DFT results

GdTa$_7$O$_{19}$ (P$\bar{6}$c2) was studied in r2SCAN, where its spin splitting between the valence band edges equals 0.00 eV and its E$_{CBM}$(opposite spin) − E$_{CBM}$ equals 0.03 eV.
GdFe(CN)$_6$·4H$_2$O (Cmcm) was studied in r²SCAN+rVV10, where its spin splitting between the valence band edges equals 0.57 eV and its E$_{CBM}$(opposite spin) − E$_{CBM}$ equals 3.36 eV.
Within r²SCAN+U, MgPuF$_6$ (C2/m) is found to have a spin splitting between the valence band edges of 1.85 eV and an E$_{CBM}$(opposite spin) − E$_{CBM}$ of 0.98 eV.
Na$_6$CuF$_8$ (I4/mmm) was studied in r²SCAN+U, where its spin splitting between the valence band edges equals 0.52 eV and its E$_{CBM}$(opposite spin) − E$_{CBM}$ equals 2.50 eV.
K$_2$NpSnBr$_8$ (P2/m) was studied in r²SCAN+U, where its spin splitting between the valence band edges equals 0.02 eV and its E$_{CBM}$(opposite spin) − E$_{CBM}$ equals 0.86 eV.
Within r²SCAN+U, K$_2$Ni(NO$_3$)$_4$ (Cc) is found to have a spin splitting between the valence band edges of 0.18 eV and an E$_{CBM}$(opposite spin) − E$_{CBM}$ of 0.01 eV.
Within r²SCAN+U, BaCr(PO4)2 (P-3) is found to have a spin splitting between the valence band edges of 0.44 eV and an E$_{CBM}$(opposite spin) − E$_{CBM}$ of 1.97 eV.
LaFe$_4$Cm$_3$O$_{12}$ (Pm) was studied in r²SCAN+U, where its spin splitting between the valence band edges equals 0.05 eV and its E$_{CBM}$(opposite spin) − E$_{CBM}$ equals 0.01 eV.